{"formula": "Ga3AsTeSe2", "sg": "Cm", "xc": "r2SCAN+SOC", "remark": "The undoped crystal's own electrons and holes change the coefficient by 10 μV/K or more up to 10¹⁸ per cm³ at 600 K and up to 10¹⁹ at 900 K, and the second set's often at heavier doping and lower temperature too. Those values, of which some even have their sign reversed, hang on the gap, and on giving electrons and holes the same relaxation time. r2SCAN usually makes a gap too narrow. HSE06 gives these bands a gap of 0.85 eV", "intrinsic charge-carrier density (ni, 300 K) [per cm³]": 1.2e+15, "intrinsic charge-carrier density (ni, 600 K) [per cm³]": 2.4e+17, "intrinsic charge-carrier density (ni, 900 K) [per cm³]": 1.9e+18}